Simulation summary

With r2SCAN+rVV10, we obtain for ClF$_3$/hydroxylated β-Ga$_2$O$_3$(010) with terminal and bridging OH coverages of 5.8 and 5.8 nm⁻² respectively (coverage 0.73 per nm², intact) (remark: partly dissociated, with a bond stretched by over 18%; at best metastable, as a reacted form is lower in r2SCAN+rVV10) a net Bader charge on the adsorbate of -0.32 e and a vacuum level shift on adsorption of 0.32 eV.
With r2SCAN+rVV10, we obtain for Zr(NMe2)4 adsorbed on amorphous HfO2 with 6.7 F per nm² (coverage 0.84 per nm², intact) (remark: one small patch, and a learned potential made the glass; the surface is metastable, as it has a lower form) a net Bader charge on the adsorbate of 0.21 e and a vacuum level shift on adsorption of -1.39 eV.
With rev-vdW-DF2, we obtain for NO adsorbed on a (0001) ruthenium surface already carrying 2.5 acetylacetonate groups per square nanometer (1.59 nm² cell, acac: acetylacetonate) a net Bader charge on the adsorbate of -0.70 e, a work function change on adsorption of 0.16 eV and a highest harmonic wavenumber of the adsorbate of 1365 cm-1.
Calculations on AlClI adsorbed on Al/Cu-terminated θ-CuAl$_2$(101) with rev-vdW-DF2 yield a net Bader charge on the adsorbate of 0.04 e, a work function change on adsorption (one adsorbate per 1.41 nm²) of 0.29 eV and a highest harmonic wavenumber of the adsorbate of 504 cm-1.
Calculations on SiH2I adsorbed on Co/Si-terminated CoSi(100) precovered with 2.6 acac per nm² (1.56 nm² cell, acac: acetylacetonate) with rev-vdW-DF2 yield a net Bader charge on the adsorbate of 0.03 e, a work function change on adsorption of -0.18 eV and a highest harmonic wavenumber of the adsorbate of 2176 cm-1.
Calculations on PH$_3$ adsorbed on β-Si$_3$N$_4$(0001) bearing 6.0 Si–H bonds and 6.0 NH groups per nm² (coverage 0.67 per nm², intact) with r2SCAN+rVV10 yield a net Bader charge on the adsorbate of 0.02 e and a vacuum level shift on adsorption of -0.19 eV.
Calculations on SOCl$_2$ on Ir(111) precovered with 0.25 ML O in fcc sites, (2×2) cell (coverage 0.98 per nm², intact) with r2SCAN+rVV10 (remark: at best metastable, as a reacted form is lower in r2SCAN+rVV10) yield a net Bader charge on the adsorbate of -0.07 e and a work function change on adsorption of 0.09 eV.
With rev-vdW-DF2, we obtain for MoF3 adsorbed on Si-terminated Mo3Si(110) precovered with 17.7 Si per nm² (1.35 nm² cell) (remark: an adsorbed state may be short-lived; the search may have missed a lower arrangement of the layer) a net Bader charge on the adsorbate of -0.88 e, a work function change on adsorption of 0.56 eV and a highest harmonic wavenumber of the adsorbate of 614 cm-1.